First-principles data

We ran r2SCAN+rVV10 on SnO2(110) (rutile structure) with a TiAl(101) overlayer and found that its spacing is 1.06 Å.
When a Si0.9Ta0.1O1.49N0.37 gate dielectric on GaN is calculated with r2SCAN with hybrid band edges (remark: a learned potential made the glass; this method failed a lab check: barrier for electrons), the electron barrier is 3.332 eV.
When MgPSe3 on WSi2N4 is calculated with r2SCAN+rVV10 with HSE06 band edges, the electron barrier from the lower sheet into the upper is -0.575 eV.
When the AlAs0.5625Sb0.4375/Al0.75Ga0.25As0.625Sb0.375 interface, pseudomorphic on InP(001) is calculated with HSE06 + SOC, the electron barrier from the first layer into the second is 0.101 eV, the hole barrier from the first layer into the second is -0.126 eV, the calculated first layer's gap is 1.553 eV and the calculated second layer's gap is 1.528 eV.
When Fm-3m MgO(100) on P-3m1 Ge2Sb2Te5(0001) is calculated with r2SCAN+rVV10, the work of separation is 0.32 J/m², the shortest distance across is 3.39 Å and the interface dipole is -0.06 eV.
We ran r2SCAN+rVV10 with HSE06 band edges on Pm-3m TiTc(111) on I4/mmm Ba4Sb2O(001) (remark: this method failed a lab check: a barrier's change between two metals on one substrate) and found that its electron barrier is 0.00 eV and its hole barrier is 0.96 eV.
We ran r2SCAN with HSE06 band edges on an IrSi/CdSe(0001) stack (remark: this method failed a lab check: a barrier's change between two contacts on one III–V crystal; this method failed a lab check: a barrier's change between two nitrides or other such compounds on Si or Ge) and found that its electron barrier is 0.01 eV and its hole barrier is 1.41 eV.
When Ag3Zn on amorphous HfSiO4 is calculated with r²SCAN (remark: a learned potential made the glass), the work function of the parted electrode is 4.026 eV and the unrelaxed work of separation is 0.397 J/m².